Simulation summary

Ni2RuZnN (P4/mmm); r2SCAN; interband imaginary permittivity ε″ at 0.5 eV 18; interband imaginary permittivity ε″ at 0.75 eV 18; interband imaginary permittivity ε″ at 1 eV 33; interband imaginary permittivity ε″ at 1.25 eV 32; interband imaginary permittivity ε″ at 1.5 eV 23; interband imaginary permittivity ε″ at 2 eV 17
CePdP (P63/mmc); r2SCAN; interband imaginary permittivity ε″ at 3 eV 12; interband imaginary permittivity ε″ at 5 eV 9.2
Mg6In5Ga (C2/m); r2SCAN; interband imaginary permittivity ε″ at 0.5 eV 63; interband imaginary permittivity ε″ at 0.75 eV 51; interband imaginary permittivity ε″ at 1 eV 22; interband imaginary permittivity ε″ at 1.25 eV 38; interband imaginary permittivity ε″ at 1.5 eV 28; interband imaginary permittivity ε″ at 2 eV 18
La3RuIn (P21/m); r2SCAN; interband imaginary permittivity ε″ at 3 eV 13; interband imaginary permittivity ε″ at 5 eV 5.9
SrY2Pd3 (P4/mmm); r2SCAN; interband imaginary permittivity ε″ at 3 eV 5.7; interband imaginary permittivity ε″ at 5 eV 8.6
LaRu2AlC (Cmcm); r2SCAN; interband imaginary permittivity ε″ at 3 eV 15; interband imaginary permittivity ε″ at 5 eV 8.6
Hf2IrAl3 (P63/mmc); r2SCAN; interband imaginary permittivity ε″ at 3 eV 14; interband imaginary permittivity ε″ at 5 eV 7.9
LaCdTl (P63/mmc); r2SCAN; interband imaginary permittivity ε″ at 0.5 eV 64; interband imaginary permittivity ε″ at 0.75 eV 32; interband imaginary permittivity ε″ at 1 eV 32; interband imaginary permittivity ε″ at 1.25 eV 28; interband imaginary permittivity ε″ at 1.5 eV 25; interband imaginary permittivity ε″ at 2 eV 20
CdPdBr5 (C2/c); r²SCAN+rVV10; interband imaginary permittivity ε″ at 3 eV 2.4; interband imaginary permittivity ε″ at 5 eV 2.0
LaYSbO2 (I4mm); r2SCAN; interband imaginary permittivity ε″ at 0.5 eV 0.22; interband imaginary permittivity ε″ at 0.75 eV 0.06; interband imaginary permittivity ε″ at 1 eV 0.02; interband imaginary permittivity ε″ at 1.25 eV 0.18; interband imaginary permittivity ε″ at 1.5 eV 0.43; interband imaginary permittivity ε″ at 2 eV 0.31
Y2Au4AlSi3 (P-4m2); r2SCAN; interband imaginary permittivity ε″ at 0.5 eV 33; interband imaginary permittivity ε″ at 0.75 eV 29; interband imaginary permittivity ε″ at 1 eV 31; interband imaginary permittivity ε″ at 1.25 eV 18; interband imaginary permittivity ε″ at 1.5 eV 17; interband imaginary permittivity ε″ at 2 eV 20
epsilon-Ti2N; r2SCAN; interband imaginary permittivity ε″ at 3 eV 14; interband imaginary permittivity ε″ at 5 eV 8.0
In3GaBi4 (P-43m); r²SCAN+rVV10; interband imaginary permittivity ε″ at 3 eV 27; interband imaginary permittivity ε″ at 5 eV 5.6
Ba3Cu4As4 (C2/m); r2SCAN; interband imaginary permittivity ε″ at 0.5 eV 3.6; interband imaginary permittivity ε″ at 0.75 eV 8.3; interband imaginary permittivity ε″ at 1 eV 7.8; interband imaginary permittivity ε″ at 1.25 eV 11; interband imaginary permittivity ε″ at 1.5 eV 10; interband imaginary permittivity ε″ at 2 eV 14
Y2Pd15Ag2 (R-3m); r2SCAN; interband imaginary permittivity ε″ at 3 eV 13; interband imaginary permittivity ε″ at 5 eV 4.9
MgPtCu4 (F-43m); r2SCAN; interband imaginary permittivity ε″ at 3 eV 12; interband imaginary permittivity ε″ at 5 eV 3.4
DyNiGe (Pnma); r2SCAN; interband imaginary permittivity ε″ at 0.5 eV 35; interband imaginary permittivity ε″ at 0.75 eV 18; interband imaginary permittivity ε″ at 1 eV 14; interband imaginary permittivity ε″ at 1.25 eV 19; interband imaginary permittivity ε″ at 1.5 eV 18; interband imaginary permittivity ε″ at 2 eV 14
Sc4PTe2S (P2/m); r2SCAN; interband imaginary permittivity ε″ at 3 eV 6.5; interband imaginary permittivity ε″ at 5 eV 8.4
YRh6In5 (Cmmm); r2SCAN; interband imaginary permittivity ε″ at 0.5 eV 41; interband imaginary permittivity ε″ at 0.75 eV 30; interband imaginary permittivity ε″ at 1 eV 27; interband imaginary permittivity ε″ at 1.25 eV 22; interband imaginary permittivity ε″ at 1.5 eV 20; interband imaginary permittivity ε″ at 2 eV 18
AuZnGe (F-43m); r2SCAN; interband imaginary permittivity ε″ at 3 eV 24; interband imaginary permittivity ε″ at 5 eV 4.3
LaIr (P63/mmc); r2SCAN; interband imaginary permittivity ε″ at 0.5 eV 46; interband imaginary permittivity ε″ at 0.75 eV 43; interband imaginary permittivity ε″ at 1 eV 24; interband imaginary permittivity ε″ at 1.25 eV 18; interband imaginary permittivity ε″ at 1.5 eV 11; interband imaginary permittivity ε″ at 2 eV 11
NbNi4As2 (P42/mnm); r2SCAN; interband imaginary permittivity ε″ at 3 eV 14; interband imaginary permittivity ε″ at 5 eV 7.8
YGaAl2 (Cmcm); r2SCAN; interband imaginary permittivity ε″ at 3 eV 19; interband imaginary permittivity ε″ at 5 eV 7.6
LaYAu2Si2 (P-3m1); r2SCAN; interband imaginary permittivity ε″ at 3 eV 10; interband imaginary permittivity ε″ at 5 eV 9.0
SrNi2AsP (I4mm); r2SCAN; interband imaginary permittivity ε″ at 0.5 eV 53; interband imaginary permittivity ε″ at 0.75 eV 38; interband imaginary permittivity ε″ at 1 eV 20; interband imaginary permittivity ε″ at 1.25 eV 12; interband imaginary permittivity ε″ at 1.5 eV 9.3; interband imaginary permittivity ε″ at 2 eV 6.1
MgTi3S6 (P-3m1); r²SCAN+rVV10; interband imaginary permittivity ε″ at 0.5 eV 14; interband imaginary permittivity ε″ at 0.75 eV 10; interband imaginary permittivity ε″ at 1 eV 6.5; interband imaginary permittivity ε″ at 1.25 eV 4.4; interband imaginary permittivity ε″ at 1.5 eV 3.7; interband imaginary permittivity ε″ at 2 eV 5.8
TiNb3Ga4 (Pmn21); r2SCAN; interband imaginary permittivity ε″ at 0.5 eV 84; interband imaginary permittivity ε″ at 0.75 eV 61; interband imaginary permittivity ε″ at 1 eV 43; interband imaginary permittivity ε″ at 1.25 eV 29; interband imaginary permittivity ε″ at 1.5 eV 26; interband imaginary permittivity ε″ at 2 eV 24
CrZnAl2 (I4/mmm); r2SCAN; interband imaginary permittivity ε″ at 3 eV 22; interband imaginary permittivity ε″ at 5 eV 12
YTa2Ga4 (I4/mmm); r2SCAN; interband imaginary permittivity ε″ at 0.5 eV 30; interband imaginary permittivity ε″ at 0.75 eV 32; interband imaginary permittivity ε″ at 1 eV 33; interband imaginary permittivity ε″ at 1.25 eV 25; interband imaginary permittivity ε″ at 1.5 eV 19; interband imaginary permittivity ε″ at 2 eV 18
Nb2Ge (I4/mcm); r2SCAN; interband imaginary permittivity ε″ at 3 eV 15; interband imaginary permittivity ε″ at 5 eV 9.9
Sc2ZnAl5 (Pbam); r2SCAN; interband imaginary permittivity ε″ at 3 eV 16; interband imaginary permittivity ε″ at 5 eV 12
TiTa2Nb (Fm-3m); r2SCAN; interband imaginary permittivity ε″ at 0.5 eV 54; interband imaginary permittivity ε″ at 0.75 eV 36; interband imaginary permittivity ε″ at 1 eV 24; interband imaginary permittivity ε″ at 1.25 eV 17; interband imaginary permittivity ε″ at 1.5 eV 12; interband imaginary permittivity ε″ at 2 eV 10